compound & system & theory & remark & standard Gibbs energy change at 25 °C [kJ/mol] \\
\hline
the aqueous conversion of [WF(OH)3(H2O)2] (distorted octahedral, triplet) to [WOF(OH)(H2O)3] (octahedral, singlet) & balanced by liquid water & PBE0-D3(BJ)/SMD//B3LYP-D4 with no outer waters & not checked against measurements & 51.6 \\
the aqueous conversion of [Pb(SO4)2(H2O)3]²⁻ (roughly square pyramidal, singlet, ligand bound by 2 sulfuryl O) to [Pb(SO4)2(H2O)2]²⁻ (seesaw, singlet, ligand bound by 2 sulfuryl O) & balanced by liquid water; ligand, in any protonation state: sulfate & LC-ωPBE-D3(BJ)/SMD//B3LYP-D4 with no outer waters & not checked against measurements & -17.6 \\